Calculated properties

At the r2SCAN level, HgLiSeH (space group R-3m, No. 166) shows a computed smallest direct gap of 1.413 eV. According to HSE06+D3(BJ), C3H6Cl6Si3 (space group P-1) (at 1 GPa) (remark: doubtful: the cell isn't fully relaxed) has a computed smallest direct gap of 6.687 eV and a hole mass (harmonic mean over directions) of 2.608 m_e. According to HSEsol+SOC, Mo4WAl (space group C2/m) has a computed band gap of 0.00 eV. At the OFR2 level, Zr2Co2Hf3Si5 (space group Pmm2, No. 25) shows a computed band gap of 0.00 eV. At the PBEsol level, Ru6AgNi (space group P2/m, No. 10) shows a computed band gap of 0.00 eV. According to PBEsol, Y4Ba3O9 (space group R3, No. 146) ((10-10) biaxial strain, ε = -2%) has a hole mass (harmonic mean over directions) of 1.068 m_e, an energy relative to the unstrained cell of 8.623 meV/atom and a mean in-plane stress, positive in tension of -4.032 GPa. According to PBEsol, Cd2Hg2STe3 (space group R3m) has a volume of 32.0 Å³/atom. According to PBEsol, Ru3Ti5 (space group P4/mmm, No. 123) has a formation energy of -0.59 eV/atom.